First-principles data

rev-vdW-DF2 run on Si(001)-2×1 with adsorbed H on all spectator sites, band of the Si-H stretch of SiH bonded to B and two Si (one mode per cell) at the reacting site after the step BH3(g) → BH2* + H* (at the two atoms of one dimer (bare Si and bare Ge)), 2.4 nm² per periodic cell (remark: the product may have lower forms) finished: band position (harmonic approximation) = 2033 cm⁻¹
r2SCAN+rVV10 run on alpha-cristobalite SiO2 (101) surface carrying 4.9 × 10¹⁴ single silanols/cm², band of the skeletal bend at Hf bonded to three N and two O (mixed with the skeletal bend at N bonded to two C and Hf; torsion of CH3 bonded to N; one mode per cell) at the reacting site after the step O-H* + Hf(NEtMe)4 → O-Hf(NEtMe)3* + HNEtMe, 1.6 nm² per periodic cell (remark: such values missed their lab check in r2SCAN+rVV10; the product may have lower forms; less sure, as it couples to atoms that were held) finished: band position (harmonic approximation) = 317 cm⁻¹